DFT results

| Formula | Space group | System | Method | Remark | Result |
|---|---|---|---|---|---|
| HCHO(ads) on Ir(100) | - | - | detailed balance with unit sticking on optB88-vdW//rev-vdW-DF2 | the same calculation in rev-vdW-DF2 missed its lab check on binding energies | base-10 logarithm of the desorption rate constant in s⁻¹ at 200 °C 3.0; base-10 logarithm of the desorption rate constant in s⁻¹ at 300 °C 5.6; base-10 logarithm of the desorption rate constant in s⁻¹ at 400 °C 7.3 |
| ruthenium monoaluminide | Pm-3m | N_i center, CsCl-type, supercell with 108 lattice sites | r²SCAN | not checked against measurements | site-preference energy vs. off-center N in an Al vacancy, Ru-rich limit 2.06 eV; formation-energy difference E_f(off-centre N on vacant Ru site) − E_f(this configuration), Ru-rich limit 1.46 eV |